We ran DFT (PBE) on Na4SiGeO6 (space group Cm) and found that its formation energy is -2.1 eV per atom.
When a (101)-oriented Zr2Si surface (space group #140) (film 8.2 angstroms in thickness) is calculated with RPBE, the density of states within about 0.2 eV of the Fermi level is 0.863 states/eV per atom.
We ran DFT (PBEsol) on SrF2 (space group #139) (at a (001) biaxial strain of -2.25%) and found that its lattice constant a is 3.987 Å and its lattice constant c is 5.850 Å.
We ran r2SCAN meta-GGA on a (10-10)-oriented slab of CaGa2 (thickness t ≈ 8 Å) and found that its theoretical band gap is 0.0 eV.
When FeNiTlS2 (space group #119) is calculated with SevenNet-0 (machine-learned potential) (remark: not the ground state), the bulk modulus is 37 GPa.
We ran PBEsol+D3(BJ) on a (010)-oriented slab of KO3Cl (thickness t ≈ 11 Å) and found that its ionization potential is 6.8 eV.
When a (110)-oriented B1 LiCl surface (film 10.7 angstroms in thickness) is calculated with r2SCAN meta-GGA (remark: doubtful), the mean distance to the nearest neighbour is 2.420 Å, the distance between the film's outermost nuclei is 9.086 Å and the shortest distance between two atoms is 2.357 Å.
We ran DFT (PBE) on Sb at the Sn position in SnSi2Ge3 (space group #156) (substitution level 1/4) (remark: doubtful: it includes the strain energy of another functional's geometry) and found that its substitution energy is 0.5 eV.
When NbWGe2Si2 (space group #38) is calculated with DFT (PBE), the volume is 15 Å³ per atom.
We ran DFT (PBE) on Pb at the In position (next to 3 P and 1 Sb) in In4Al4P4Sb3As (space group #160) (substitution level 1/8) and found that its theoretical gap between filled and empty levels is 0.000 eV.
We ran DFT (PBEsol) on Si3Ge (space group P-4m2) and found that its bulk modulus is 88 GPa.
We ran DFT-LDA on a neutral C interstitial in Si4Ge3C (space group P-43m) (32-atom cell, from the pure elements) (remark: doubtful: it includes the strain energy of another functional's geometry) and found that its formation energy is 2.1 eV.
When the (11-20) surface of AgCrSeTe (space group R3m) (4.3 Å film) is calculated with DFT (PBEsol), the electron affinity is 5.2 eV.
We ran HSE06@PBE on the (100) surface of ZnSnO3 (space group C2/m) (12.6 Å film) and found that its ionization potential is 7.6 eV.
When a (11-20)-oriented In2CO surface (space group #156) (film 5.6 angstroms in thickness) is calculated with DFT (PBE), the surface energy is 0.9 J/m².
We ran DFT-LDA on a (11-20)-oriented InGaAl2N4 surface (space group #156) (film 8.1 angstroms in thickness) and found that its electron affinity is 4.5 eV.
We ran PW91 on a neutral Se-on-S antisite in a sheet of B6C3SeS2 (36-atom cell) (remark: doubtful) and found that its ionization potential is 4.7 eV.
When a neutral Ge-site vacancy in WGeSi (space group #65) (36-atom supercell, elemental reference states) is calculated with MACE-MPA-0 (machine-learned potential), the formation energy is 1.0 eV.
We ran DFT (PBE) on Ge3Sn (space group #156) (remark: doubtful) and found that its density of states within about 0.4 eV of the Fermi level is 0.152 states/eV per atom.
When Sc2InGaO6 (space group P-3m1) is calculated with MACE-MPA-0 (machine-learned potential), the shear modulus (Hill average) is 41.90 GPa, the Young's modulus (Hill average) is 114.8 GPa, the elastic constant C11 is 221.8 GPa, the elastic constant C12 is 182.9 GPa, the elastic constant C13 is 76.34 GPa and the elastic constant C33 is 231.9 GPa.
We ran DFT (PBEsol) on the (10-10) surface of Li3LaBi2 (space group P-3m1) (16.2 Å film) and found that its surface energy is 0.9 J/m².
We ran r2SCAN meta-GGA on the (010) surface of Sr3P4 (space group Fdd2) (4.3 Å film) and found that its surface energy is 0.6 J/m².
When a neutral Co antisite on the Al site (next to 6 Al, 4 Co and 4 Ir) in IrCoCuAl3 (space group #99) (calculated in a cell of 24 atoms) is calculated with DFT (PBEsol), the density of states within about 0.4 eV of the Fermi level is 0.442 states/eV per atom, the spin polarisation near the Fermi level is -30.83 % and the largest spin moment on one atom is 1.570 μB.
We ran DFT (PBEsol) on Br substituting for Se (9-fold site) in NaLiCu2Se2 (space group P4mm) (12.5% Br) and found that its mean distance from the doped site to its 9 nearest neighbours is 3.154 Å and its change in volume per atom is 15.16 %.